[r2SCAN+U] Li2CrCl4 [Cmce]: ρ = 2.52 g/cm^3
[PBE+U] Fe₂NiO₄ [R3m, rhombohedral]: ρ = 5.05 g/cm^3 [observed: Fe2NiO4 (Fd-3m): density = 5.38 g/cm³ (theoretical (fully dense) density)]
[DFT (r2SCAN)] Fe₄O₈PbSr [P31m, trigonal]: ρ = 5.21 g/cm^3, formation energy with respect to competing phases = 21 meV per atom, cohesion energy = 5.12 eV per atom
[DFT (PBE)] CaRu₄Y [P6₃mc, hexagonal]: ρ = 8.28 g/cm^3, formation energy with respect to competing phases = 34 meV per atom, cohesion energy = 5.64 eV per atom, N(E_F) = 1.25 per eV per atom
[DFT (r2SCAN)] Ge₆V₆Y [P6/mmm, hexagonal]: ρ = 6.92 g/cm^3, cohesion energy = 4.73 eV per atom, N(E_F) = 0.28 per eV per atom
[DFT (r2SCAN)] NaY(CO3)2 [P63/m]: ρ = 3.20 g/cm^3, formation energy with respect to competing phases = 28 meV per atom, cohesion energy = 6.00 eV per atom
[DFT (r2SCAN)] AuKSb [P6₃/mmc, hexagonal]: ρ = 6.19 g/cm^3, cohesion energy = 2.72 eV per atom, N(E_F) = 0.56 per eV per atom
[DFT (r2SCAN)] AsGe₂Ni₆ [P-62m, hexagonal], NM calculation: ρ = 8.83 g/cm^3, cohesion energy = 4.53 eV per atom, N(E_F) = 0.22 per eV per atom
[DFT (r2SCAN)] Ga₈IrNp₂ [P4/mmm, tetragonal]: ρ = 9.92 g/cm^3, cohesion energy = 4.02 eV per atom, N(E_F) = 0.361 per eV per atom
[DFT (r2SCAN)] Ir₇Sc₄Si₆ [Im-3m, cubic]: ρ = 10.89 g/cm^3, formation energy with respect to competing phases = -30 meV per atom, cohesion energy = 6.66 eV per atom, N(E_F) = 0.37 per eV per atom
[DFT (r2SCAN)] GdMgTl [P-62m]: ρ = 8.26 g/cm^3, formation energy with respect to competing phases = -94 meV per atom, cohesion energy = 3.02 eV per atom, N(E_F) = 0.12 per eV per atom
[DFT (PBE)] ScCrReB6 [Pmma]: ρ = 7.05 g/cm^3, formation energy with respect to competing phases = 154 meV per atom, cohesion energy = 6.42 eV per atom, N(E_F) = 0.33 per eV per atom
[DFT (r2SCAN)] Sr2HgF6 [Immm]: ρ = 5.82 g/cm^3, formation energy with respect to competing phases = 7 meV per atom, cohesion energy = 4.39 eV per atom
[r2SCAN+rVV10] BaBi₂Mn₂ [Pnma, orthorhombic]: ρ = 7.30 g/cm^3, formation energy with respect to competing phases = 50 meV per atom, cohesion energy = 3.34 eV per atom
[DFT (r2SCAN)] C₂EuO₆Sr [P3m1, trigonal]: ρ = 4.62 g/cm^3, formation energy with respect to competing phases = 35 meV per atom, cohesion energy = 6.02 eV per atom
[r2SCAN+U] BaCoK₂O₄ [I-42m, tetragonal]: ρ = 3.87 g/cm^3
[DFT (PBE)] La₄O₅Se [C2/m, monoclinic]: ρ = 6.22 g/cm^3, formation energy with respect to competing phases = 103 meV per atom, cohesion energy = 6.67 eV per atom
[r2SCAN+rVV10] mcconnellite (CrCuO₂): ρ = 5.72 g/cm^3, formation energy with respect to competing phases = -41 meV per atom, cohesion energy = 5.19 eV per atom
[DFT (r2SCAN)] BBeFe [Cmcm, orthorhombic]: ρ = 5.24 g/cm^3, cohesion energy = 5.10 eV per atom, N(E_F) = 0.259 per eV per atom
[r2SCAN+rVV10] H₅LiO₆Te [P2₁, monoclinic]: ρ = 3.65 g/cm^3, formation energy with respect to competing phases = 14 meV per atom, cohesion energy = 3.77 eV per atom
[DFT (r2SCAN)] Ag₂NaS₄Ta [P-42m, tetragonal]: ρ = 3.56 g/cm^3, formation energy with respect to competing phases = 17 meV per atom, cohesion energy = 4.14 eV per atom
[r2SCAN+rVV10] HSSc [P-6m2, hexagonal]: ρ = 3.50 g/cm^3, formation energy with respect to competing phases = -77 meV per atom, cohesion energy = 4.82 eV per atom
[r2SCAN+rVV10] ClMnSe₂Sn [C2/m, monoclinic]: ρ = 5.17 g/cm^3, formation energy with respect to competing phases = 63 meV per atom, cohesion energy = 3.58 eV per atom, N(E_F) = 0.29 per eV per atom
[DFT (r2SCAN)] Ag₂BaS₂ [I4/mmm, tetragonal]: ρ = 6.09 g/cm^3, cohesion energy = 3.77 eV per atom